When Re₂NaO₆ (Fm3̄m) (wavelength: 633, thickness: 10) is calculated with r2SCAN, the b* (yellowness/blueness) is 80, the CIE 1976 a,b chroma is 82, the solar-weighted absorptance of a planar surface is 20 %, the VLT of a 10 nm film is 92 % and the width of the hyperbolic energy window is 0.00 eV.